ordered Cd₀.₂₅Hg₀.₇₅Te (space group Amm2)
functional: hybrid DFT (HSE06)
computed band gap: 0.40 eV

Hf2Ti3Pt (space group R-3m)
functional: DFT (PBEsol)
elastic constant C33: 247.8 GPa
elastic constant C44: 60.81 GPa
Poisson's ratio (Hill average): 0.329
longitudinal speed of sound in a polycrystal: 4.482 km/s
transverse speed of sound in a polycrystal: 2.263 km/s
elastic Debye temperature: 289.9 K